{"formula": "NTi", "case": "S incorporated on the N sublattice, 1 out of 16", "xc": "PBEsol", "length of lattice vector a [Å]": 4.256, "doped-site bond distance d_avg, averaged over the 6 nearest neighbours [Å]": 2.312, "atomic volume change ΔΩ/Ω0 [%]": 3.756}
{"formula": "CuInSe2", "sg": "No. 156", "case": "neutral H at an interstitial site, 36-atom host supercell, chemical potentials taken from the elemental phases", "xc": "PBE+D3(BJ)", "remark": "doubtful: it includes the strain energy of another functional's geometry", "formation energy E_f [eV]": 0.44}
{"formula": "B2 RuAl", "sg": "Pm-3m", "case": "(110) surface, 8.5 Å film", "xc": "PBE", "workfunction [eV]": 4.70}
{"formula": "Ru2TaTi", "sg": "No. 123", "xc": "PBEsol", "remark": "doubtful: it includes the strain energy of another functional's geometry", "ΔEf [eV per atom]": -0.51}
{"formula": "AlBi2O6Sc", "sg": "No. 146", "xc": "MACE-MPA-0+D3(BJ) (machine-learned potential)", "stiffness matrix element C44 [GPa]": 52.89, "VRH Poisson's ratio": 0.277, "polycrystalline longitudinal elastic wave velocity vl [km/s]": 4.953, "transverse sound velocity vt of the polycrystalline aggregate [km/s]": 2.752, "Debye temperature from elastic wave velocities [K]": 393.1}
{"formula": "Cu2CoO3", "sg": "Pmmn", "case": "(100) surface, 3.8 Å film", "xc": "LDA+U", "remark": "not the ground state", "workfunction [eV]": 5.89}
{"formula": "MoSi(001) slab", "sg": "No. 198", "case": "film 4.8 angstroms in thickness", "xc": "r2SCAN", "mean density of states in a window of roughly ±0.2 eV centred on EF [states/eV per atom]": 0.614}
{"formula": "O4TiZr", "sg": "No. 30", "case": "neutral antisite Ti on the Zr sublattice, 24-atom host supercell, chemical potentials taken from the elemental phases", "xc": "PBE", "formation energy E_f [eV]": 1.35}